Within HSE06 ΔSCF on r2SCAN geometries, a metal with a share of the trapped electrons at interstitial H (charge -1; with two electrons trapped on metals) in a-InGaZnO (In:Ga:Zn = 10:1:1) (remark: not checked against measurements; a learned potential made the glass; most sites may ionize in a larger cell; some sites aren't minima in HSE06; most sites include a lasting rearrangement of the glass; most sites are probably less stable than at charge +1) is found to have an In 3d binding energy shift scatter (1σ, 43 sites where the selected atom is In) of 0.24 eV.
Within LAK ΔSCF on r2SCAN geometries, the metal atom (of those within 4 Å) whose 1s level changes most at an O vacancy (charge +2) in InGaZnO4 in a low-density amorphous state at 4.75 g/cm³ (remark: not checked against measurements; a learned potential made the glass; some sites aren't minima in HSE06; some sites include a lasting rearrangement of the glass) is found to have an In 3d binding energy shift scatter (1σ, 13 sites where the selected atom is In) of 0.30 eV.